Ag5AlS4 (space group I-4); PET-MAD, harmonic, on a structure that the potential relaxed and DFT didn't; wavenumber of the lowest-lying q = 0 optical phonon computed with an ML potential (negative for an unstable mode): 51 cm⁻¹; ω_max(Γ) (MLIP, no LO-TO splitting): 426 cm⁻¹; phonon ω_min over cell-doubling q (ML potential, < 0 if imaginary): 25 cm⁻¹; most negative phonon frequency (MLIP, 0 if no imaginary modes): 0 cm⁻¹; highest phonon frequency from a machine-learned interatomic potential: 443 cm⁻¹; average vibrational frequency calculated with a machine-learned force field: 165 cm⁻¹
SrZr2VN5 (space group Pnma); PET-MAD, harmonic, on a structure that the potential relaxed and DFT didn't; wavenumber of the lowest-lying q = 0 optical phonon computed with an ML potential (negative for an unstable mode): 61 cm⁻¹; ω_max(Γ) (MLIP, no LO-TO splitting): 876 cm⁻¹; phonon ω_min over cell-doubling q (ML potential, < 0 if imaginary): 42 cm⁻¹; most negative phonon frequency (MLIP, 0 if no imaginary modes): 0 cm⁻¹; highest phonon frequency from a machine-learned interatomic potential: 899 cm⁻¹; average vibrational frequency calculated with a machine-learned force field: 367 cm⁻¹
CaGa5Si3 (space group P21/m); PET-MAD, harmonic, on a structure that the potential relaxed and DFT didn't; wavenumber of the lowest-lying q = 0 optical phonon computed with an ML potential (negative for an unstable mode): 20 cm⁻¹; ω_max(Γ) (MLIP, no LO-TO splitting): 526 cm⁻¹; phonon ω_min over cell-doubling q (ML potential, < 0 if imaginary): 11 cm⁻¹; most negative phonon frequency (MLIP, 0 if no imaginary modes): 0 cm⁻¹; highest phonon frequency from a machine-learned interatomic potential: 526 cm⁻¹; average vibrational frequency calculated with a machine-learned force field: 200 cm⁻¹
Y2NiSnSe6 (space group P21/c); PET-OMat, harmonic, on a structure that the potential relaxed and DFT didn't; wavenumber of the lowest-lying q = 0 optical phonon computed with an ML potential (negative for an unstable mode): 59 cm⁻¹; ω_max(Γ) (MLIP, no LO-TO splitting): 234 cm⁻¹; phonon ω_min over cell-doubling q (ML potential, < 0 if imaginary): 39 cm⁻¹; most negative phonon frequency (MLIP, 0 if no imaginary modes): 0 cm⁻¹; highest phonon frequency from a machine-learned interatomic potential: 234 cm⁻¹; average vibrational frequency calculated with a machine-learned force field: 127 cm⁻¹
NiCu2GeP4 (space group P1); PET-MAD, harmonic, on a structure that the potential relaxed and DFT didn't; wavenumber of the lowest-lying q = 0 optical phonon computed with an ML potential (negative for an unstable mode): 22 cm⁻¹; ω_max(Γ) (MLIP, no LO-TO splitting): 469 cm⁻¹; phonon ω_min over cell-doubling q (ML potential, < 0 if imaginary): 11 cm⁻¹; most negative phonon frequency (MLIP, 0 if no imaginary modes): 0 cm⁻¹; highest phonon frequency from a machine-learned interatomic potential: 472 cm⁻¹; average vibrational frequency calculated with a machine-learned force field: 233 cm⁻¹
NbWCo2 (space group P-3); PET-OMat, harmonic, on a structure that the potential relaxed and DFT didn't; wavenumber of the lowest-lying q = 0 optical phonon computed with an ML potential (negative for an unstable mode): -36 cm⁻¹; ω_max(Γ) (MLIP, no LO-TO splitting): 292 cm⁻¹; phonon ω_min over cell-doubling q (ML potential, < 0 if imaginary): -36 cm⁻¹; most negative phonon frequency (MLIP, 0 if no imaginary modes): -36 cm⁻¹; highest phonon frequency from a machine-learned interatomic potential: 292 cm⁻¹
Cu2PtSi (space group Pmmn); PET-MAD, harmonic, on a structure that the potential relaxed and DFT didn't; wavenumber of the lowest-lying q = 0 optical phonon computed with an ML potential (negative for an unstable mode): 52 cm⁻¹; ω_max(Γ) (MLIP, no LO-TO splitting): 283 cm⁻¹; phonon ω_min over cell-doubling q (ML potential, < 0 if imaginary): -21 cm⁻¹; most negative phonon frequency (MLIP, 0 if no imaginary modes): -21 cm⁻¹; highest phonon frequency from a machine-learned interatomic potential: 317 cm⁻¹
YGa3O6 (space group P42/nmc); PET-MAD, harmonic, on a structure that the potential relaxed and DFT didn't; wavenumber of the lowest-lying q = 0 optical phonon computed with an ML potential (negative for an unstable mode): 43 cm⁻¹; ω_max(Γ) (MLIP, no LO-TO splitting): 686 cm⁻¹; phonon ω_min over cell-doubling q (ML potential, < 0 if imaginary): 51 cm⁻¹; most negative phonon frequency (MLIP, 0 if no imaginary modes): 0 cm⁻¹; highest phonon frequency from a machine-learned interatomic potential: 730 cm⁻¹; average vibrational frequency calculated with a machine-learned force field: 361 cm⁻¹
AgAuRu2Se5 (space group Pc); PET-MAD, harmonic, on a structure that the potential relaxed and DFT didn't; wavenumber of the lowest-lying q = 0 optical phonon computed with an ML potential (negative for an unstable mode): 7 cm⁻¹; ω_max(Γ) (MLIP, no LO-TO splitting): 277 cm⁻¹; phonon ω_min over cell-doubling q (ML potential, < 0 if imaginary): -23 cm⁻¹; most negative phonon frequency (MLIP, 0 if no imaginary modes): -23 cm⁻¹; highest phonon frequency from a machine-learned interatomic potential: 277 cm⁻¹
MgSn3As2Br2 (space group P-3m1); PET-MAD, harmonic, on a structure that the potential relaxed and DFT didn't; wavenumber of the lowest-lying q = 0 optical phonon computed with an ML potential (negative for an unstable mode): 3 cm⁻¹; ω_max(Γ) (MLIP, no LO-TO splitting): 316 cm⁻¹; phonon ω_min over cell-doubling q (ML potential, < 0 if imaginary): 1 cm⁻¹; most negative phonon frequency (MLIP, 0 if no imaginary modes): 0 cm⁻¹; highest phonon frequency from a machine-learned interatomic potential: 316 cm⁻¹; average vibrational frequency calculated with a machine-learned force field: 116 cm⁻¹
TlGaSe2 (space group I-4m2); a learned potential, harmonic, on a structure that the potential relaxed and DFT didn't; wavenumber of the lowest-lying q = 0 optical phonon computed with an ML potential (negative for an unstable mode): 45 cm⁻¹; ω_max(Γ) (MLIP, no LO-TO splitting): 269 cm⁻¹; phonon ω_min over cell-doubling q (ML potential, < 0 if imaginary): 27 cm⁻¹; most negative phonon frequency (MLIP, 0 if no imaginary modes): 0 cm⁻¹; highest phonon frequency from a machine-learned interatomic potential: 299 cm⁻¹; average vibrational frequency calculated with a machine-learned force field: 122 cm⁻¹
La3Zr5Ta2 (space group Pm); a learned potential, harmonic, on a structure that the potential relaxed and DFT didn't; wavenumber of the lowest-lying q = 0 optical phonon computed with an ML potential (negative for an unstable mode): -24 cm⁻¹; ω_max(Γ) (MLIP, no LO-TO splitting): 239 cm⁻¹; phonon ω_min over cell-doubling q (ML potential, < 0 if imaginary): -24 cm⁻¹; most negative phonon frequency (MLIP, 0 if no imaginary modes): -24 cm⁻¹; highest phonon frequency from a machine-learned interatomic potential: 239 cm⁻¹
Ti2WO7 (space group P21); PET-MAD, harmonic, on a structure that the potential relaxed and DFT didn't; wavenumber of the lowest-lying q = 0 optical phonon computed with an ML potential (negative for an unstable mode): 28 cm⁻¹; ω_max(Γ) (MLIP, no LO-TO splitting): 945 cm⁻¹; phonon ω_min over cell-doubling q (ML potential, < 0 if imaginary): 15 cm⁻¹; highest phonon frequency from a machine-learned interatomic potential: 978 cm⁻¹
LaMnNi2 (space group Cmcm); PET-OMat, harmonic, on a structure that the potential relaxed and DFT didn't; wavenumber of the lowest-lying q = 0 optical phonon computed with an ML potential (negative for an unstable mode): 43 cm⁻¹; ω_max(Γ) (MLIP, no LO-TO splitting): 285 cm⁻¹; phonon ω_min over cell-doubling q (ML potential, < 0 if imaginary): -26 cm⁻¹; most negative phonon frequency (MLIP, 0 if no imaginary modes): -26 cm⁻¹; highest phonon frequency from a machine-learned interatomic potential: 286 cm⁻¹
Fe2Ni2Ir (space group Cmcm); PET-OMat, harmonic, on a structure that the potential relaxed and DFT didn't; wavenumber of the lowest-lying q = 0 optical phonon computed with an ML potential (negative for an unstable mode): 73 cm⁻¹; ω_max(Γ) (MLIP, no LO-TO splitting): 277 cm⁻¹; phonon ω_min over cell-doubling q (ML potential, < 0 if imaginary): 42 cm⁻¹; most negative phonon frequency (MLIP, 0 if no imaginary modes): 0 cm⁻¹; highest phonon frequency from a machine-learned interatomic potential: 286 cm⁻¹; average vibrational frequency calculated with a machine-learned force field: 179 cm⁻¹
Cu5InTe4 (space group P3m1); PET-MAD, harmonic, on a structure that the potential relaxed and DFT didn't; wavenumber of the lowest-lying q = 0 optical phonon computed with an ML potential (negative for an unstable mode): -12 cm⁻¹; ω_max(Γ) (MLIP, no LO-TO splitting): 203 cm⁻¹; phonon ω_min over cell-doubling q (ML potential, < 0 if imaginary): -42 cm⁻¹; most negative phonon frequency (MLIP, 0 if no imaginary modes): -42 cm⁻¹; highest phonon frequency from a machine-learned interatomic potential: 207 cm⁻¹
Nb5Si2 (space group P4/mbm); PET-MAD, harmonic, on a structure that the potential relaxed and DFT didn't; wavenumber of the lowest-lying q = 0 optical phonon computed with an ML potential (negative for an unstable mode): 38 cm⁻¹; ω_max(Γ) (MLIP, no LO-TO splitting): 452 cm⁻¹; phonon ω_min over cell-doubling q (ML potential, < 0 if imaginary): 16 cm⁻¹; most negative phonon frequency (MLIP, 0 if no imaginary modes): 0 cm⁻¹; highest phonon frequency from a machine-learned interatomic potential: 453 cm⁻¹; average vibrational frequency calculated with a machine-learned force field: 217 cm⁻¹
Ca3ZrO5 (space group C2/m); PET-MAD, harmonic, on a structure that the potential relaxed and DFT didn't; wavenumber of the lowest-lying q = 0 optical phonon computed with an ML potential (negative for an unstable mode): 82 cm⁻¹; ω_max(Γ) (MLIP, no LO-TO splitting): 619 cm⁻¹; phonon ω_min over cell-doubling q (ML potential, < 0 if imaginary): 48 cm⁻¹; most negative phonon frequency (MLIP, 0 if no imaginary modes): 0 cm⁻¹; highest phonon frequency from a machine-learned interatomic potential: 658 cm⁻¹; average vibrational frequency calculated with a machine-learned force field: 318 cm⁻¹
GaCrMoTe4 (space group P3m1); PET-OMat, harmonic, on a structure that the potential relaxed and DFT didn't; wavenumber of the lowest-lying q = 0 optical phonon computed with an ML potential (negative for an unstable mode): 12 cm⁻¹; ω_max(Γ) (MLIP, no LO-TO splitting): 273 cm⁻¹; phonon ω_min over cell-doubling q (ML potential, < 0 if imaginary): 5 cm⁻¹; most negative phonon frequency (MLIP, 0 if no imaginary modes): 0 cm⁻¹; highest phonon frequency from a machine-learned interatomic potential: 273 cm⁻¹; average vibrational frequency calculated with a machine-learned force field: 135 cm⁻¹
Cu2CTe3 (space group P21/m); PET-MAD, harmonic, on a structure that the potential relaxed and DFT didn't; wavenumber of the lowest-lying q = 0 optical phonon computed with an ML potential (negative for an unstable mode): 7 cm⁻¹; ω_max(Γ) (MLIP, no LO-TO splitting): 1611 cm⁻¹; phonon ω_min over cell-doubling q (ML potential, < 0 if imaginary): 3 cm⁻¹; most negative phonon frequency (MLIP, 0 if no imaginary modes): 0 cm⁻¹; highest phonon frequency from a machine-learned interatomic potential: 1636 cm⁻¹; average vibrational frequency calculated with a machine-learned force field: 240 cm⁻¹
CoPtGa2O6 (space group Pnnm); PET-OMat, harmonic, on a structure that the potential relaxed and DFT didn't; wavenumber of the lowest-lying q = 0 optical phonon computed with an ML potential (negative for an unstable mode): 76 cm⁻¹; ω_max(Γ) (MLIP, no LO-TO splitting): 660 cm⁻¹; phonon ω_min over cell-doubling q (ML potential, < 0 if imaginary): 46 cm⁻¹; most negative phonon frequency (MLIP, 0 if no imaginary modes): 0 cm⁻¹; highest phonon frequency from a machine-learned interatomic potential: 676 cm⁻¹; average vibrational frequency calculated with a machine-learned force field: 359 cm⁻¹
Li3BaHoO4 (space group Pnma); PET-OMat, harmonic, on a structure that the potential relaxed and DFT didn't; wavenumber of the lowest-lying q = 0 optical phonon computed with an ML potential (negative for an unstable mode): -45 cm⁻¹; ω_max(Γ) (MLIP, no LO-TO splitting): 642 cm⁻¹; phonon ω_min over cell-doubling q (ML potential, < 0 if imaginary): -34 cm⁻¹; most negative phonon frequency (MLIP, 0 if no imaginary modes): -45 cm⁻¹; highest phonon frequency from a machine-learned interatomic potential: 669 cm⁻¹
BaYNiO4 (space group Pnma); PET-OMat, harmonic, on a structure that the potential relaxed and DFT didn't; wavenumber of the lowest-lying q = 0 optical phonon computed with an ML potential (negative for an unstable mode): 57 cm⁻¹; ω_max(Γ) (MLIP, no LO-TO splitting): 547 cm⁻¹; phonon ω_min over cell-doubling q (ML potential, < 0 if imaginary): 34 cm⁻¹; most negative phonon frequency (MLIP, 0 if no imaginary modes): 0 cm⁻¹; highest phonon frequency from a machine-learned interatomic potential: 547 cm⁻¹; average vibrational frequency calculated with a machine-learned force field: 262 cm⁻¹
CaZnUO5 (space group P21/m); PET-OMat, harmonic, on a structure that the potential relaxed and DFT didn't; wavenumber of the lowest-lying q = 0 optical phonon computed with an ML potential (negative for an unstable mode): 28 cm⁻¹; ω_max(Γ) (MLIP, no LO-TO splitting): 681 cm⁻¹; phonon ω_min over cell-doubling q (ML potential, < 0 if imaginary): 14 cm⁻¹; most negative phonon frequency (MLIP, 0 if no imaginary modes): 0 cm⁻¹; highest phonon frequency from a machine-learned interatomic potential: 737 cm⁻¹; average vibrational frequency calculated with a machine-learned force field: 307 cm⁻¹